Computed values

rev-vdW-DF2 gives SnPd₈As₂(100) (space group P1̄, no. 2) (slab thickness = 8.9 Å) a DOS near E_F (about ±0.2 eV) of 0.449 states/eV per atom.
SCAN+rVV10 predicts that a neutral S monovacancy (next to 3 Ta) in Sn₃TaS₂Se₆ (space group P3m1, no. 156) (36-site supercell) has a DOS near E_F (about ±0.4 eV) of 0.192 states/eV per atom.
HSE06 predicts that AlAu₂Pd₂(110) (space group I4/mmm, no. 139) (slab thickness = 8.2 Å) has an electron work function of 4.83 eV.
HSE06 predicts that a neutral O monovacancy (next to 1 Cu and 2 Ir) in CuIrO₄ (space group I4₁md, no. 109) (24-site supercell) has a DOS near E_F (about ±0.4 eV) of 0.304 states/eV per atom.
PBEsol predicts that CoLa₄Te₂ (space group I4/mmm, no. 139) has a cell volume per atom of 29.4 Å^3/atom.
rev-vdW-DF2 gives W substituting for Mo (11-fold site) in Mo3Al8 (space group C2/m) (1 in 9) (remark: doubtful: the average over energy may be far from the value at the Fermi level itself, and can even change the other way) a DOS near E_F (about ±0.4 eV) of 0.203 states/eV per atom.
HSE06 gives the (110) surface of MgPd2Cu (space group Fm-3m) (4.3 Å film) an electron work function of 4.21 eV.
r2SCAN+SOC predicts that the (110) surface of ScAuZnIn (space group F-43m) (4.7 Å film) (remark: doubtful: it includes the strain energy of another functional's geometry) has a surface energy σ of 0.97 J/m².
HSE06 predicts that a neutral Ba monovacancy (next to 1 Ag and 2 Au) in AgAu₅Ba₈ (space group I4̄, no. 82) (28-site supercell) has a DOS near E_F (about ±0.4 eV) of 0.620 states/eV per atom.
r2SCAN+SOC predicts that PdIr₂Ti₃(110) (space group P4/mmm, no. 123) (slab thickness = 8.1 Å) has a theoretical band gap of 0.00 eV.
r²SCAN gives the (110) surface of RuCo4Ni3 (space group Pmm2) (6.1 Å film) a net magnetic moment μ of 1.45 Bohr magnetons per atom.
BEEF-vdW gives a neutral Ru monovacancy (next to 8 Ti) in GaRu₃Ti₂ (space group P4/mmm, no. 123) (24-site supercell) (remark: doubtful) a DOS near E_F (about ±0.4 eV) of 0.558 states/eV per atom.
PET-OMat-S (machine-learned potential) predicts that a neutral Se self-interstitial in Hg₂SeTe (space group R3m, no. 160) (32-atom host supercell, chemical potentials taken from the elemental phases) has a formation energy of 0.86 eV.
SCAN predicts that Ni substituting for Si in CdI2-type SiS2 (space group P-3m1) (1 in 9) (remark: doubtful: it includes the strain energy of another functional's geometry) has a substitution energy of 0.59 eV.
PBEsol predicts that Pd₄RhTi₅ (space group P4/mmm, no. 123) has a heat of formation of -0.59 eV atom⁻¹.
HSE06 gives B substituting for C (site 2 of 4) in TiSi6C7 (space group Imm2) (14.3% B) a theoretical occupied-unoccupied gap of 0.000 eV.
HSE06 gives the (010) surface of AgBi2O3F (space group P21/m) (3.5 Å film) an electron affinity of 2.13 eV.
r2SCAN-L gives a neutral Se monovacancy (site 1 of 5) in W₂Ta₂S₃Se₅ (space group P3m1, no. 156) (48-atom host supercell, chemical potentials taken from the elemental phases) (remark: doubtful: it includes the strain energy of another functional's geometry) a formation energy of 3.18 eV.
HSEsol gives the (110) surface of AgCuIn2Bi2 (space group F222) (9.7 Å film) a DOS near E_F (about ±0.2 eV) of 0.374 states/eV per atom.
HSEsol gives Mo₈WNb₃(001) (space group Immm, no. 71) (slab thickness = 9.5 Å) a theoretical band gap of 0.00 eV.
r²SCAN gives Zn-site Sb in chalcopyrite zinc silicon diphosphide (space group I4̄2d, no. 122) (1 out of 10) a lattice parameter a of 5.452 Å, a c-axis lattice parameter of 10.40 Å, a ⟨d⟩ from the doped site to its 4 NNs of 2.675 Å and a volume change per atom of 2.148 %.
PBEsol gives a neutral Ni-on-Al antisite (10-fold site) in Al₈Ni₄Mg (space group C2/m, no. 12) (26-site supercell) a DOS near E_F (about ±0.4 eV) of 0.382 states/eV per atom.
vdW-DF2 gives InSb₃SeTe₅ (space group R3m, no. 160) a DOS near E_F (about ±0.4 eV) of 0.180 states/eV per atom.
r2SCAN-L gives a neutral Pd-on-Y antisite in Pd₆Y₂B (space group Fm3̄m, no. 225) (36-site supercell) a DOS near E_F (about ±0.4 eV) of 0.401 states/eV per atom.